Within rev-vdW-DF2, the reaction SiH2Cl* → SiHCl* + H* on Si-terminated CoSi2(111) is found to have a Si-H separation at the saddle point for the dissociating bond of 2.10 Å, a magnitude of the imaginary frequency at the transition state in the rigid-slab approximation of 161 cm^-1, a net adsorbate charge at the transition state from Bader analysis of -0.36 e and a ZPE correction to the forward barrier of -0.05 eV.
Within rev-vdW-DF2, the reaction SiH3N(CH3)2* → SiH2N(CH3)2* + H* on Co/Si-terminated CoSi(100) precovered with 1.3 iPr-amd per nm² (1.56 nm² cell, iPr-amd: N,N'-diisopropylacetamidinate) is found to have a Si-H separation at the saddle point for the dissociating bond of 2.22 Å, a magnitude of the imaginary frequency at the transition state in the rigid-slab approximation of 442 cm^-1, a net adsorbate charge at the transition state from Bader analysis of -0.26 e and a ZPE correction to the forward barrier of -0.06 eV.
Within rev-vdW-DF2, the elementary step SiHCl* → SiCl* + H* at the Ni/Si-terminated (111) surface of NiSi (remark: the saddle is mainly another motion than the bond's breaking) is found to have a Si-H separation at the saddle point for the dissociating bond of 1.50 Å, a magnitude of the imaginary frequency at the transition state in the rigid-slab approximation of 33 cm^-1, a net adsorbate charge at the transition state from Bader analysis of -0.06 e and a ZPE correction to the forward barrier of -0.02 eV.
the reaction SiHCl2* → SiCl2* + H* on Si-terminated PtSi(011) (axes b < a < c) was studied in rev-vdW-DF2, where its Si-H separation at the saddle point for the dissociating bond equals 2.00 Å, its magnitude of the imaginary frequency at the transition state in the rigid-slab approximation equals 161 cm^-1, its net adsorbate charge at the transition state from Bader analysis equals -0.22 e and its ZPE correction to the forward barrier equals -0.07 eV.
the elementary step SiHCl2* + * → SiCl2* + H* on Ir(111) was studied in rev-vdW-DF2 (remark: the saddle is mainly another motion than the bond's breaking), where its Si-H separation at the saddle point for the dissociating bond equals 1.51 Å, its magnitude of the imaginary frequency at the transition state in the rigid-slab approximation equals 54 cm^-1, its net adsorbate charge at the transition state from Bader analysis equals 0.42 e and its ZPE correction to the forward barrier equals -0.02 eV.
the reaction SiHCl3* → SiCl3* + H* on Mo/Si-terminated tetragonal MoSi2(110) was studied in rev-vdW-DF2 (remark: the saddle is mainly another motion than the bond's breaking), where its Si-H separation at the saddle point for the dissociating bond equals 2.70 Å, its magnitude of the imaginary frequency at the transition state in the rigid-slab approximation equals 24 cm^-1, its net adsorbate charge at the transition state from Bader analysis equals -0.95 e and its ZPE correction to the forward barrier equals -0.02 eV.
Within rev-vdW-DF2, the elementary step SiH2* + * → SiH* + H* on Mo(321) (remark: the saddle is mainly another motion than the bond's breaking) is found to have a Si-H separation at the saddle point for the dissociating bond of 1.54 Å, a magnitude of the imaginary frequency at the transition state in the rigid-slab approximation of 312 cm^-1, a net adsorbate charge at the transition state from Bader analysis of -0.53 e and a ZPE correction to the forward barrier of -0.04 eV.
Within rev-vdW-DF2, the reaction cyclo[CH(SiH2)CHCHCHCH]* → cyclo[CH(SiH)CHCHCHCH]* + H* on Si-terminated NbSi2(10-12) is found to have a Si-H separation at the saddle point for the dissociating bond of 2.08 Å, a magnitude of the imaginary frequency at the transition state in the rigid-slab approximation of 541 cm^-1, a net adsorbate charge at the transition state from Bader analysis of -1.66 e and a ZPE correction to the forward barrier of -0.10 eV.